DFT results

Hf2In5 (P4/mbm) (structure optimized with r2SCAN) was studied in LAK, where its average carrier speed at the Fermi level equals 5.32 ×10⁵ m/s.
Within r2SCAN + SOC, ZrSb (P213) (structure optimized with r2SCAN) is found to have an average carrier speed at the Fermi level of 5.54 ×10⁵ m/s.
LaRuSi (P4/nmm) (structure optimized with r2SCAN) was studied in r2SCAN + SOC, where its average carrier speed at the Fermi level equals 3.80 ×10⁵ m/s.
Within r2SCAN + SOC, CaPt5 (P6/mmm) (r2SCAN structure) is found to have an average carrier speed at the Fermi level of 5.51 ×10⁵ m/s.
Within DFT (r2SCAN), La2Rh7 (R-3m) (structure optimized with r2SCAN) is found to have an average carrier speed at the Fermi level of 3.25 ×10⁵ m/s.
Within DFT (PBEsol), SrIrGe3 (I4mm) (structure optimized with r2SCAN) is found to have an average carrier speed at the Fermi level of 6.48 ×10⁵ m/s.
Within DFT (PBEsol), Cu3Au-type Pt3In (structure optimized with r2SCAN) is found to have an average carrier speed at the Fermi level of 4.63 ×10⁵ m/s.
Cu2Cd Laves phase (P63/mmc) (structure optimized with r2SCAN) was studied in r2SCAN + SOC, where its average carrier speed at the Fermi level equals 9.38 ×10⁵ m/s.
RbHg2 (Imma) (r2SCAN-relaxed structure, a < b < c) was studied in DFT (PBEsol), where its average carrier speed at the Fermi level equals 6.15 ×10⁵ m/s.
Within hybrid DFT (HSE06), orthorhombic TiNiSi (Pnma) (r2SCAN structure, axes b < a < c) is found to have an average carrier speed at the Fermi level of 3.27 ×10⁵ m/s.
Within r2SCAN + SOC, Lu2Ni2Al (Immm) (r2SCAN-relaxed structure, a < b < c) is found to have an average carrier speed at the Fermi level of 5.12 ×10⁵ m/s.
Lu5Au2Te2 (Cmce) (r2SCAN-optimized geometry with lattice parameters b < c < a) was studied in r2SCAN + SOC (remark: without dispersion, so weakly bound layers or chains may lie too far apart), where its average carrier speed at the Fermi level equals 1.37 ×10⁵ m/s.
Within hybrid DFT (HSE06), Mg3Au (P-3c1) (r2SCAN structure) is found to have an average carrier speed at the Fermi level of 10.6 ×10⁵ m/s.
Within hybrid DFT (HSE06), Lu6Ni2Ga (Immm) (r2SCAN-relaxed structure, a < b < c) is found to have an average carrier speed at the Fermi level of 2.88 ×10⁵ m/s.
Pt5P2 (C2/c) (r2SCAN-optimized geometry with lattice parameters b < c < a) was studied in DFT (PBEsol), where its average carrier speed at the Fermi level equals 4.30 ×10⁵ m/s.
Nb5Sb4 (I4/m) (structure optimized with r2SCAN) was studied in DFT (PBEsol), where its average carrier speed at the Fermi level equals 3.60 ×10⁵ m/s.
ThCr2Si2-type BaRh2As2 (I4/mmm) (structure optimized with r2SCAN) was studied in LAK, where its average carrier speed at the Fermi level equals 5.03 ×10⁵ m/s.
BaAl2Si2 (I4/mmm) (r2SCAN structure) was studied in r2SCAN + SOC, where its average carrier speed at the Fermi level equals 6.45 ×10⁵ m/s.
AgBiO3 (R-3) (r2SCAN structure) was studied in hybrid DFT (HSE06) (remark: its Fermi surface is small, so slight doping could change this greatly; this method found a gap on its coarse mesh, which may be false), where its average carrier speed at the Fermi level equals 3.66 ×10⁵ m/s.
Sc9Ni5Ge8 (Immm) (r2SCAN-relaxed structure, a < b < c) was studied in DFT (PBEsol), where its average carrier speed at the Fermi level equals 2.62 ×10⁵ m/s.
Within DFT (PBEsol), IrCuB (Fdd2) (DFT-r2SCAN optimised structure, c0 < a0 < b0) is found to have an average carrier speed at the Fermi level of 4.43 ×10⁵ m/s.
Within DFT (r2SCAN), HfPtSi (Pnma) (r²SCAN geometry, b < a < c setting) (remark: its Fermi surface is small, so slight doping could change this greatly) is found to have an average carrier speed at the Fermi level of 3.71 ×10⁵ m/s.
SrAs3 (strontium triarsenide) (C2/m) (DFT structure at the r2SCAN level, a axis longest and c shortest) was studied in hybrid DFT (HSE06) (remark: without dispersion, so weakly bound layers or chains may lie too far apart; its Fermi surface is small, so slight doping could change this greatly; this method found a gap on its coarse mesh, which may be false), where its average carrier speed at the Fermi level equals 3.63 ×10⁵ m/s.
LaPt2Si2 (P4/nmm) (structure optimized with r2SCAN) was studied in LAK, where its average carrier speed at the Fermi level equals 5.83 ×10⁵ m/s.
La3Ta2N6 (I4/mmm) (structure optimized with r2SCAN) was studied in DFT (r2SCAN), where its average carrier speed at the Fermi level equals 6.13 ×10⁵ m/s.
LaNi2Si2 (I4/mmm) (structure optimized with r2SCAN) was studied in LAK, where its average carrier speed at the Fermi level equals 5.03 ×10⁵ m/s.
L10 TiGa (P4/mmm) (structure optimized with r2SCAN) was studied in r2SCAN + SOC, where its average carrier speed at the Fermi level equals 5.13 ×10⁵ m/s.
Within hybrid DFT (HSE06), B20 PdAl (structure optimized with r2SCAN) is found to have an average carrier speed at the Fermi level of 7.67 ×10⁵ m/s.
Ba5Ga5Pb (P-6m2) (structure optimized with r2SCAN) was studied in DFT (r2SCAN), where its average carrier speed at the Fermi level equals 4.79 ×10⁵ m/s.
Within DFT (r2SCAN), ZrIrSn (P-62m) (structure optimized with r2SCAN) is found to have an average carrier speed at the Fermi level of 6.50 ×10⁵ m/s.
Within LAK, YNiAl3 (Pnma) (r²SCAN geometry, b < a < c setting) is found to have an average carrier speed at the Fermi level of 5.22 ×10⁵ m/s.
Sc3RhC4 (Immm) (r2SCAN-relaxed structure, a < b < c) was studied in LAK (remark: the lattice has imaginary phonons at 295 K in one or more functionals), where its average carrier speed at the Fermi level equals 4.66 ×10⁵ m/s.